r²SCAN+U gives Na2CoSi4O10 [P-1] a magnetization of 0.16 T.
r²SCAN predicts that ThRuSi3 [I4mm] has a ρλ product along the least favorable axis of 22.1 ×10⁻¹⁶ Ω m².
r²SCAN+rVV10 gives BaRuGe [P4/nmm] a ⟨V_Bader⟩(Ba) of 31.5 Å3, a ⟨V_Bader⟩(Ru) of 19.4 Å3 and a ⟨V_Bader⟩(Ge) of 24.8 Å3.
r²SCAN predicts that Ba4Pb2Zn4B14O31 [P1] has a 45 component of the elastic stiffness tensor in Voigt notation of 2.0 GPa, a 46 component of the elastic stiffness tensor in Voigt notation of 4.1 GPa and a 56 component of the elastic stiffness tensor in Voigt notation of -3.5 GPa.
r²SCAN predicts that Y2GaSi2 [C2/m] has a perceptual lightness L* of 75, an a* of 0.00, a CIE b* of 1 and a colour coordinate C* (CIELAB) of 1.
r²SCAN gives LuNiC2 [Amm2] a first-neighbor distance r(C–C) of 1.37 Å, a minimum nickel–carbon bond distance d_min of 1.91 Å and a minimum lutetium–carbon bond distance d_min of 2.57 Å.
r²SCAN predicts that L21 Ru2MnSn has an absorption cross section per particle volume (C_abs/V) for a small sphere immersed in water, 400 to 700 nm of 11 μm²/μm³ and an absorption cross section per particle volume (C_abs/V) for a small sphere immersed in water, 700 to 1350 nm of 4.9 μm²/μm³.
r²SCAN predicts that PdPt4Cu4 [I4/mmm] has an imaginary part of the dielectric constant due to interband transitions at 0.5 eV of 115, an imaginary part of the dielectric constant due to interband transitions at 0.75 eV of 63, an imaginary part of the dielectric constant due to interband transitions at 1 eV of 51, an imaginary part of the dielectric constant due to interband transitions at 1.25 eV of 35, an imaginary part of the dielectric constant due to interband transitions at 1.5 eV of 28 and an imaginary part of the dielectric constant due to interband transitions at 2 eV of 16.
r²SCAN+rVV10 predicts that C17H10F4N2 [P-1] has a minimum carbon–hydrogen bond distance d_min of 1.08 Å, a minimum carbon–nitrogen bond distance d_min of 1.28 Å, a minimum carbon–fluorine bond distance d_min of 1.33 Å and a first-neighbor distance r(C–C) of 1.37 Å.
r²SCAN gives Ba8SrAg2 [C2/m] a density of states at the Fermi energy of 1.01 per eV per atom.
r²SCAN predicts that BaPt3Al5 [Cmcm] has a minimum platinum–aluminum bond distance d_min of 2.47 Å and a minimum barium–platinum bond distance d_min of 3.54 Å.
r²SCAN+rVV10 predicts that SrBi2Te4 [Cmcm] has a ⟨V_Bader⟩(Sr) of 21.4 Å3, a ⟨V_Bader⟩(Bi) of 26.4 Å3 and a ⟨V_Bader⟩(Te) of 44.0 Å3.